Simulation summary

CuAgAs2O4 in P1, no. 1 by B1WC → calculated Eg (direct) 3.427 eV
CdSbSe2Cl in C2/m, on the lattice of CdSbS2Cl by r²SCAN+D3(BJ)-ATM → calculated Eg (direct) 1.727 eV
ordered CaIn3Si0.5Ge0.5 in Amm2, no. 38 by PET-OMat-S (machine-learned potential) → volume per atom 27.3 Å3/atom
PSb2Te4 in R-3m, no. 166 by HSE → calculated bandgap energy 0.00 eV
sodium molybdenum thallium fluoride NaMoTl2F6 in Fm-3m, no. 225 by HSE → net spin moment 0.30 μ_B/atom
palladium lead sulfide PdPbS4 in P2/m, no. 10 by HSE06+D3(BJ) → calculated bandgap energy 0.00 eV
strontium scandium fluoride SrScF5 in Immm, no. 71 by GGA-PBEsol → formation energy -3.92 eV per atom
strontium scandium niobium oxide Sr2ScNbO6 in C2/m, no. 12 by GGA-PBEsol → electron band mass 0.70 m_e
Mg2TeCl2 in P-3m1, no. 164 by r²SCAN+rVV10 → electron band mass 0.40 m_e
intermetallic Y2ScMo9 in R-3m, no. 166 by GGA-PBEsol → volume per atom 18.5 Å3/atom
intermetallic NbW2Al in P4/mmm, no. 123, P4/mmm ordering, 67% unlike pairs by HSE12s → calculated bandgap energy 0.00 eV
Tl2TeO2F4 in I4/m, no. 87 by GGA-PBEsol → electron band mass 0.90 m_e
intermetallic TiOsFeAl in F-43m, no. 216, (001) in-plane biaxial strain of +1.2% by HSE → calculated bandgap energy 0.00 eV
zirconium titanium vanadium sulfide Zr2TiVS8 in P-3m1, no. 164 by r²SCAN+D3(BJ)+SOC → calculated bandgap energy 0.00 eV
MgCrRh2 in P4/mmm by r²SCAN → a 3.033 angstrom, unit-cell edge length c 6.160 angstrom, calculated density 8.269 g cm⁻³, average nearest-neighbor distance 2.613 angstrom
Ti4CrN4 in I4/m by DFT-LDA → average DOS within approximately ±0.2 eV of the Fermi level 0.414 states/eV per atom, spin polarization P close to the Fermi level -25.50 %, maximum atom-resolved spin moment 0.597 μB